Task: estimate the r2SCAN result for GaAl2P3 in Immm.
Answer: theoretical electronic band gap 0.00 eV

Task: estimate the r²SCAN+D3(BJ)-ATM+SOC result for C6Br6 in P21/c (-0.75% (100) biaxial strain).
Answer: hole effective mass (harmonic mean over directions) 2.314 m_0

Q: What does PET-OMAD-S+D3(BJ) (machine-learned potential) give for ScInSe3 in R3m?
A: The E_f is -1.05 eV atom⁻¹.

Task: estimate the EAM (force field) result for Al5Cu3Pt2 in P4/mmm (remark: doubtful: it relaxed to a cell whose proportions differ from the given one's by over 8%).
Answer: C11 61.94 GPa, C12 103.8 GPa, C13 90.93 GPa, C33 190.1 GPa and C44 44.55 GPa

Task: estimate the PBEsol result for Ga3Al2P2Sb3 in I-4m2.
Answer: C33 94.98 GPa, C44 43.98 GPa, VRH Poisson's ratio 0.262, Vickers hardness predicted by an empirical model 5.358 GPa, longitudinal wave velocity of the polycrystalline aggregate 4.915 km/s and transverse elastic wave velocity in the polycrystal 2.790 km/s

Q: What does MEAM (force field) give for NiV7 in I4/mmm (remark: without LO-TO splitting)?
A: The highest-frequency Γ mode without LO–TO splitting is 301 cm-1.

Q: What does r²SCAN+SOC give for Hf3Zr3Ta2N2 in Fmmm (on the lattice of Zr3Ti3Ta2N2)?
A: The electronic DOS in a window of about ±0.2 eV centered on the Fermi energy is 0.583 states/eV per atom.

Task: estimate the PBEsol result for Pt5Yb in Cm (-2% (001) biaxial strain).
Answer: mean in-plane normal stress in the tension-positive convention -7.536 GPa

Task: estimate the HSE06 result for InPd4Au in Cmmm (remark: doubtful: it relaxed to a cell whose proportions differ from the given one's by over 8%).
Answer: volume per atom 16.1 Å3/atom

Task: estimate the LDA result for GaAlIr2Fe2Ti2 in P-4m2 (remark: doubtful: it includes the strain energy of another functional's geometry).
Answer: E_f -0.78 eV atom⁻¹

Task: estimate the r2SCAN result for ZnIrBa2O6 in Fm-3m.
Answer: largest local spin magnetic moment μ_spin 1.571 Bohr magnetons

Task: estimate the EV93 result for AgAuBr5 in C2/m (biaxially strained by +1.6% in the (100) plane, cell otherwise fixed).
Answer: electronic DOS in a window of about ±0.2 eV centered on the Fermi energy 0.374 states/eV per atom

Task: estimate the r2SCAN result for In4NPAs2 in P3m1 (pressurized to 1 GPa).
Answer: volume per atom 24.0 Å3/atom

Q: What does WC+SOC give for InB2P2Sb in P3m1 (with the lattice vectors of GaB2P2Sb)?
A: The electronic DOS in a window of about ±0.2 eV centered on the Fermi energy is 0.163 states/eV per atom.

Q: What does LDA give for RbCsBr2I4 in R-3m?
A: The C13 is 2.39 GPa, the C33 is 67.36 GPa, the C44 is 2.82 GPa, the VRH Poisson's ratio is 0.355, the longitudinal wave velocity of the polycrystalline aggregate is 2.389 km/s and the transverse elastic wave velocity in the polycrystal is 1.131 km/s.

Q: What does r2SCAN give for NiFr2F6 in Fm-3m?
A: The volume per atom is 20.7 Å3/atom.